Simulation summary

With DFT (r2SCAN), we obtain for CuGa (Pnma) a bare Drude plasma energy of 6.41 eV, an unscreened plasma energy (minimum over polarisation directions) of 5.61 eV, an energy of the lowest plasmon mode of 14.71 eV, a localised surface plasmon Q factor (−ε_1/ε_2) for 633 nm light of 0.23, a solar-weighted absorptance of an optically thick sample of 30 % and a daylight transmission at 10 nm thickness of 11 %. Calculations on C22H18O6 (C2) with DFT (r2SCAN) yield a r2SCAN band gap without spin-orbit coupling of 2.31 eV.